With LDA, we obtain for Cr_Zn in stannite-type CZTS (1 in 5) a net spin moment of the cell of 3.926 μB and a largest spin moment on one atom of 3.460 μB.